{"compound": "ordered Ga0.25Al0.75P0.25As0.75", "space_group": "Pmm2", "method": "DFT-LDA", "V/N [A^3/atom]": 21.9}
{"compound": "PdPt3", "space_group": "I4/mmm", "system": "-1.5% (001) biaxial strain", "method": "GGA-PBEsol", "V/N [A^3/atom]": 14.7}
{"compound": "In2CrN3", "space_group": "C2/m", "method": "GGA-PBEsol", "V/N [A^3/atom]": 11.4}
{"compound": "Sc4Se3SCl4", "space_group": "Fmm2", "system": "-1% (001) biaxial strain", "method": "rVV10", "V/N [A^3/atom]": 24.2}
{"compound": "AuK3C4N4", "space_group": "R3c", "method": "PET-OMat-S (machine-learned potential)", "V/N [A^3/atom]": 20.9}
{"compound": "ZnLiRbF6", "space_group": "P312", "method": "HSE", "V/N [A^3/atom]": 15.9}
{"compound": "MgCaO2", "space_group": "P4/nmm", "method": "r²SCAN", "V/N [A^3/atom]": 12.6}
{"compound": "HgMg2SeTe2", "space_group": "Cm", "method": "HSE", "V/N [A^3/atom]": 31.7}
{"compound": "AuCsBr6", "space_group": "R-3", "method": "GGA-PBEsol", "V/N [A^3/atom]": 31.5}
{"compound": "AlRbSbH", "space_group": "P3m1", "method": "GAM", "V/N [A^3/atom]": 28.5}
{"compound": "SnCl3", "space_group": "C2/m", "system": "at 8 GPa", "method": "PET-OMAD-S+D3(BJ) (machine-learned potential)", "remark": "doubtful: the cells may differ in a second way, such as a distortion that only some of them made, so their differences needn't come from the stated change", "V/N [A^3/atom]": 21.2}
{"compound": "cubic double perovskite NbScPb2O6", "method": "HSE", "V/N [A^3/atom]": 13.4}
{"compound": "GaPd2LaMg", "space_group": "I-4m2", "method": "r²SCAN", "V/N [A^3/atom]": 20.4}
{"compound": "SnMgSe2", "space_group": "P-3m1", "method": "HSE", "V/N [A^3/atom]": 24.3}
{"compound": "Mg3PI3", "space_group": "Pm", "method": "PET-MAD-S 1.6+D3(BJ) (machine-learned potential)", "V/N [A^3/atom]": 33.4}
{"compound": "ZnCdO4", "space_group": "P21/c", "method": "r2SCAN+rVV10", "V/N [A^3/atom]": 10.8}